First-principles data

r2SCAN+U predicts that SrMnB2O6 (R-3) has a C11 of 291 GPa, a C12 of 78.9 GPa, a C13 of 83.5 GPa, a C33 of 132 GPa, a C44 of 42.2 GPa and a C14 of 20.6 GPa.